Simulation summary

| Compound | Symmetry | Case | Functional | Remark | Result |
|---|---|---|---|---|---|
| Y3PdZn2 | P4/mmm | - | mBEEF | - | formation energy -0.62 eV per atom |
| In₂SnS | I4̄2d | -1.5% biaxial strain in the (001) plane | DFT-LDA | without LO-TO splitting | highest optical phonon frequency at Γ 242 cm-1 |
| NaAgS | F4̄3m | - | PET-MAD-S 1.6+D3(BJ) (machine-learned potential) | - | B0 49 GPa |
| Zn₄Se₂STe | Pm | - | PET-OMat-S (machine-learned potential) | doubtful: it includes the strain energy of another functional's geometry | formation energy -0.49 eV per atom |